DFT results

HgZn26O27(110) (F-43m, No. 216) / r2SCAN / E_surf: 1.1 J/m^2
GdFe2GeC (Cmcm), (111) surface / r2SCAN / E_surf: 1.8 J/m^2
In8Rh(PF6)7F6(01-1) (P1, No. 1) / r2SCAN (remark: perhaps lowered by a distortion) / E_surf: 0.1 J/m^2
LiNbO3-type ZnGeO3(11-20) / r2SCAN / E_surf: 1.3 J/m^2